Simulation summary

HISS gives W on Si's site in zinc-blende SiGe (F-43m) (an ordered alloy, net spin 2 μB at charge 0 and 1 μB at charge -1) (remark: the same atoms are lower as another defect; the spin is unsure; such values missed their lab check) a lattice relaxation energy in charge state 0, starting from the relaxed structure of charge state -1 of 0.05 eV, a S (q = 0, from the q = -1 geometry) of 2.0, an effective phonon energy ħΩ in charge state 0, along the 0/-1 configuration coordinate of 26 meV, a lattice relaxation energy in charge state -1, starting from the relaxed structure of charge state 0 of 0.05 eV, a S (q = -1, from the q = 0 geometry) of 1.9 and an effective phonon energy ħΩ in charge state -1, along the 0/-1 configuration coordinate of 26 meV.
r2SCAN predicts that Pd on Si's site in alpha-quartz SiO2 (P3221) (net spin 0 μB at charge -2 and 1 μB at charge -3) (remark: a lower electronic state was found; an unsure charge correction; one charge would lose its carrier to a band; a lower state was found; such values missed their lab check) has a lattice relaxation energy in charge state -2, starting from the relaxed structure of charge state -3 of 2.60 eV.